tellurium-I, H interstitial defect by r²SCAN+rVV10 => net atomic charge of H from Bader analysis, defect charge state +1 -0.15 e, net atomic charge of H from Bader analysis, defect charge state -1 -0.10 e
In4AsP3 (P-43m), H on P's site, an ordered alloy by r²SCAN+rVV10 => net atomic charge of H from Bader analysis, defect charge state +2 -0.45 e, net atomic charge of H from Bader analysis, defect charge state 0 -0.45 e
interstitial H in a stack of amorphous HfO2 between TiN(001) electrodes, 3.2 Å inside the electrode from interface 1, 8.6×10¹³ per cm² by GGA-PBEsol (remark: one site in one model) => qB(H), the net Bader charge -0.34 e
interstitial H in a stack of amorphous SiO2 sandwiched between Ru(0001) electrodes, with an excess of 1.1 O per nm², electrode side of interface 2, 3.2 Å from the interface, 10.5×10¹³ /cm² by HSE (remark: one site in one model; run without spin) => qB(H), the net Bader charge -0.21 e
distorted-rutile niobium dioxide (I41/a, #88), O-site H, 16f site, 3-fold Nb coordination, ⟨d⟩ = 2.04 Å by r²SCAN => net atomic charge of H from Bader analysis, defect charge state +1 -0.58 e
rhombohedral yttrium oxyfluoride (R-3m, #166), H interstitial defect by r²SCAN => net atomic charge of H from Bader analysis, defect charge state +1 0.54 e, net atomic charge of H from Bader analysis, defect charge state -1 -0.64 e
cuprite cuprous oxide, H interstitial defect by r²SCAN => net atomic charge of H from Bader analysis, defect charge state +1 -0.24 e, net atomic charge of H from Bader analysis, defect charge state 0 -0.34 e, net atomic charge of H from Bader analysis, defect charge state -1 -0.35 e
diamond (carbon), H substitutional by r²SCAN => net atomic charge of H from Bader analysis, defect charge state +1 0.06 e, net atomic charge of H from Bader analysis, defect charge state 0 0.08 e, net atomic charge of H from Bader analysis, defect charge state -1 0.16 e, net atomic charge of H from Bader analysis, defect charge state -2 0.25 e
anatase titanium dioxide (I41/amd, #141), O-site H by r²SCAN => net atomic charge of H from Bader analysis, defect charge state +1 -0.57 e
alpha-calcium fluoride, F-site H by r²SCAN (remark: may be far off, from a poor partition) => net atomic charge of H from Bader analysis, defect charge state +2 0.72 e, net atomic charge of H from Bader analysis, defect charge state 0 -0.73 e, net atomic charge of H from Bader analysis, defect charge state -2 -0.72 e
HfO2 (P42/nmc), H on O's site by r²SCAN (remark: this charge state isn't settled) => net atomic charge of H from Bader analysis, defect charge state -5 -0.60 e
interstitial H in a stack of amorphous HfO2 and amorphous SiO2 between TiN(001) electrodes with 1.7 more O per nm², 3.2 Å inside the electrode from interface 1 (with the amorphous HfO2), 8.6×10¹³ per cm² by GGA-PBEsol (remark: one site in one model) => qB(H), the net Bader charge -0.34 e
ZnInGaO4 (indium gallium zinc oxide) (R3m, #160), H interstitial defect by r²SCAN => net atomic charge of H from Bader analysis, defect charge state +1 0.57 e
H_i in an a-SiO2 stack between TiN(001) electrodes with 1.7 O/nm² in excess, electrode side of interface 1, 3.2 Å from the interface, 8.6×10¹³ /cm² by HSE (remark: one site in one model) => qB(H), the net Bader charge -0.40 e
hexagonal lanthanum oxide, O-site H, Wyckoff 1a site, coordinated by 6 La and 6 O, mean neighbour distance 2.94 Å by r²SCAN => net atomic charge of H from Bader analysis, defect charge state +1 -0.70 e
interstitial H in a stack of amorphous HfO2 sandwiched between W(110) electrodes, with an excess of 6.2 O per nm², electrode side of interface 1, 3.8 Å from the interface, 8.8×10¹³ /cm² by GGA-PBEsol (remark: one site in one model) => qB(H), the net Bader charge -0.52 e